When the TaNb₂Co₉ (0001) surface (R3̄m, No. 166) (film thickness 6.2 Å) is calculated with SOGGA, the electron work function is 4.81 eV.
When the (10-10) surface of ScZrIn (P63/mmc) (8.6 Å film) is calculated with r²SCAN+D3(BJ)-ATM, the electron work function is 3.63 eV.
We ran HSE03 on the (110) surface of Sc5RuPd4 (P4/mmm) (4.6 Å film) and found that its electron work function is 3.52 eV.
We ran AM05 on the Y₂ZrZn₃ (101̄0) surface (P3̄m1, No. 164) (film thickness 12.6 Å) and found that its electron work function is 2.26 eV.
When the FeCo₃Pd₂ (112̄0) surface (P3̄m1, No. 164) (film thickness 7.8 Å) is calculated with DFT-PBEsol, the electron work function is 4.56 eV.
We ran mBEEF on the (010) surface of InTeS (Cmcm) (13.8 Å film) and found that its electron work function is 6.35 eV.
When Mo substituting for V in a sheet of VSe5 (1 in 6) is calculated with DFT-r2SCAN (remark: doubtful), the electron work function is 4.54 eV.
We ran DFT-PBEsol on the SrAs (112̄0) surface (P6̄m2, No. 187) (film thickness 9.6 Å) and found that its electron work function is 2.47 eV.
We ran DFT-r2SCAN on the NaCl-type CeN (110) surface (film thickness 7.1 Å) and found that its electron work function is 2.30 eV.
We ran DFT-r2SCAN on the MgTi₅N₆ (010) surface (C2/m, No. 12) (film thickness 13.4 Å) and found that its electron work function is 3.20 eV.
When the CaRhN (110) surface (P4/mmm, No. 123) (film thickness 12.6 Å) is calculated with DFT-r2SCAN (remark: doubtful), the electron work function is 3.49 eV.
We ran DFT-PBEsol on the Mn₂Fe₅Al (100) surface (I4/mmm, No. 139) (film thickness 9.7 Å) and found that its electron work function is 4.91 eV.
We ran DFT-PBEsol on the (110) surface of ZnIn8 (I4/mmm) (14.0 Å film) and found that its electron work function is 4.02 eV.
We ran r²SCAN+SOC on the (010) surface of TiPt2 (Immm) (9.4 Å film) and found that its electron work function is 4.54 eV.
When a thin film exposing the (110) face of MgIr₄ (parent-cubic {210} orientation, thickness of about 13 Å, with replacement of the outermost iridium by ruthenium) is calculated with DFT-HSE06, the electron work function is 4.73 eV.
We ran DFT-r2SCAN on the ZrIrCuAl (110) surface (F4̄3m, No. 216) (film thickness 6.6 Å) and found that its electron work function is 3.98 eV.